AsBi2NZn6 [Fm-3m]
functional: DFT (LDA)
calculated bandgap: 0.00 eV

Cu7Pd2 [P-31m]
functional: PET-OMat-S (machine-learned potential)
lowest q = 0 optical phonon frequency ν_opt (minus sign if imaginary): 88.36 1/cm

Au5FeMnPt [Pmm2]
functional: DFT-r2SCAN
bulk modulus B0: 153 GPa

MnP-type zirconium monotelluride [Pnma], under 3 GPa
functional: DFT-r2SCAN
distance from Te to its farthest first-shell neighbor: 3.048 Å
ΔV/V0: -3.043 %

C6H14S5 [C2], under 3 GPa
functional: r²SCAN+D3(BJ)
conduction-band effective mass: 1.06 m_0

CuInSb [I4mm]
functional: sX-LDA
electronic density of states near the Fermi level (within about 0.2 eV): 0.315 states/eV per atom
⟨vF⟩: 12.10 10⁵ m/s

Ga5LaPt [P4/mmm]
functional: optB88-vdW
remark: doubtful: it includes the strain energy of another functional's geometry
formation energy: -0.55 eV per atom

Ag4Cu4Ni [I4/mmm]
functional: DFT-PBEsol
remark: without LO-TO splitting
highest phonon wavenumber at q = 0 (without LO–TO splitting): 220 1/cm

Li7O6Ta [R3], sheared by +1.5% between the [0001] and [11-20] axes
functional: DFT-HSE06
mean distance to the closest neighbouring atom: 1.915 Å
minimum distance from Li to its nearest neighbors: 1.852 Å
distance from Li to its farthest first-shell neighbor: 2.073 Å

ordered In0.75Al0.25As [Pm], P1 chemical order, 42% hetero-pairs
functional: DFT (LDA)
cell volume per atom: 26.4 A^3/atom

Br6MoRb [R-3m]
functional: DFT-r2SCAN
net magnetization: 0.12 μ_B/atom

Hg2Sn2Sr3 [Immm], fixed Sr3Zn2Sn2 cell
functional: AM05
electronic density of states near the Fermi level (within about 0.2 eV): 0.464 states/eV per atom